Within r2SCAN + spin-orbit coupling, conduction-band electrons in ordered Mg0.75Cd0.25Se (P-43m) is found to have a Seebeck coefficient at 600 K (doping 1e+18 per cm³) of -377 μV/K, a Seebeck coefficient at 600 K (doping 1e+19 per cm³) of -190 μV/K and a Seebeck coefficient at 600 K (doping 1e+20 per cm³) of -60 μV/K.
Conduction-band electrons in PdGeS3 (C2/m) was studied in HSE06 + spin-orbit coupling, where its Seebeck coefficient at 600 K (doping 1e+18 per cm³) equals -607 μV/K, its Seebeck coefficient at 600 K (doping 1e+19 per cm³) equals -410 μV/K, its Seebeck coefficient at 600 K (doping 1e+20 per cm³) equals -224 μV/K and its Seebeck coefficient at 600 K (doping 1e+21 per cm³) equals -97 μV/K.
Electrons in BiRhS (P213) was studied in r2SCAN + spin-orbit coupling (remark: The undoped crystal's own electrons and holes change the coefficient by 10 μV/K or more up to 10¹⁹ per cm³ at 600 K and up to 10²⁰ at 900 K, and the second set's often at heavier doping and lower temperature too. Those values, of which some even have their sign reversed, hang on the gap, and on giving electrons and holes the same relaxation time. r2SCAN usually makes a gap too narrow. HSE06 gives these bands a gap of 0.74 eV), where its Seebeck coefficient at 600 K (doping 1e+18 per cm³) equals 116 μV/K, its Seebeck coefficient at 600 K (doping 1e+19 per cm³) equals -344 μV/K, its Seebeck coefficient at 600 K (doping 1e+20 per cm³) equals -352 μV/K and its Seebeck coefficient at 600 K (doping 1e+21 per cm³) equals -168 μV/K.
Conduction-band electrons in Sr4P2Te (Fd-3m) was studied in r2SCAN + spin-orbit coupling, where its Seebeck coefficient at 600 K (doping 1e+18 per cm³) equals -498 μV/K, its Seebeck coefficient at 600 K (doping 1e+19 per cm³) equals -303 μV/K, its Seebeck coefficient at 600 K (doping 1e+20 per cm³) equals -132 μV/K and its Seebeck coefficient at 600 K (doping 1e+21 per cm³) equals -31 μV/K.
Valence-band holes in ordered Cd0.5Zn0.5Se (Cm) was studied in HSE06 + spin-orbit coupling, where its Seebeck coefficient at 600 K (doping 1e+18 per cm³) equals 593 μV/K, its Seebeck coefficient at 600 K (doping 1e+19 per cm³) equals 397 μV/K, its Seebeck coefficient at 600 K (doping 1e+20 per cm³) equals 216 μV/K and its Seebeck coefficient at 600 K (doping 1e+21 per cm³) equals 85 μV/K.
Valence-band holes in NZP-type BaTi4P6O24 was studied in HSE06 + spin-orbit coupling (remark: The holes are so heavy that they may hop rather than move in bands, which the calculation assumes), where its Seebeck coefficient at 600 K (doping 1e+18 per cm³) equals 819 μV/K, its Seebeck coefficient at 600 K (doping 1e+19 per cm³) equals 621 μV/K, its Seebeck coefficient at 600 K (doping 1e+20 per cm³) equals 422 μV/K and its Seebeck coefficient at 600 K (doping 1e+21 per cm³) equals 223 μV/K.
Electrons in TlCuZrS3 (Cmcm) was studied in r2SCAN + spin-orbit coupling (remark: The undoped crystal's own electrons and holes change the coefficient by 10 μV/K or more up to 10¹⁹ per cm³ at 900 K, and the second set's often at heavier doping and lower temperature too. Those values hang on the gap, and on giving electrons and holes the same relaxation time. r2SCAN usually makes a gap too narrow. HSE06 gives these bands a gap of 1.54 eV), where its Seebeck coefficient at 600 K (doping 1e+18 per cm³) equals -678 μV/K, its Seebeck coefficient at 600 K (doping 1e+19 per cm³) equals -483 μV/K, its Seebeck coefficient at 600 K (doping 1e+20 per cm³) equals -288 μV/K and its Seebeck coefficient at 600 K (doping 1e+21 per cm³) equals -107 μV/K.
Within r2SCAN + spin-orbit coupling, conduction-band electrons in GaInMgF6 (P312) is found to have a Seebeck coefficient at 600 K (doping 1e+18 per cm³) of -678 μV/K, a Seebeck coefficient at 600 K (doping 1e+19 per cm³) of -480 μV/K, a Seebeck coefficient at 600 K (doping 1e+20 per cm³) of -285 μV/K and a Seebeck coefficient at 600 K (doping 1e+21 per cm³) of -112 μV/K.